Task: estimate the RPBE on r²SCAN geometries result for one impact of a neutral 50 eV Ar atom on α-cristobalite SiO2(101) with 4.9 single silanols per nm² (incident along the normal, aimed at a point 0.1 Å from the highest Si atom, on a line that passes 0.87 Å from O at the top and 1.68 Å from H 0.1 Å above the top, slab at 0 K) (remark: not checked against measurements; a longer run might end differently; one trajectory, not a mean).
Answer: total-energy difference, final state (relaxed slab, departed species at rest) minus initial state (undisturbed slab, free projectile) 7.53 eV

Task: estimate the PBEsol on r²SCAN geometries result for one impact of a neutral 25 eV Xe atom on Si(100)-(2×1), with one Cl on each dimer atom (incident along the normal, on a line that passes 1.91 Å from Si 1.2 Å below the top and 0.14 Å from Si 2.5 Å below the top, slab at 0 K) (remark: not checked against measurements; not converged with the k-mesh; a longer run might end differently; one trajectory, not a mean).
Answer: net energy change after the Xe impact: relaxed slab with the Xe plus whatever left it at rest, minus pristine slab plus free Xe 6.75 eV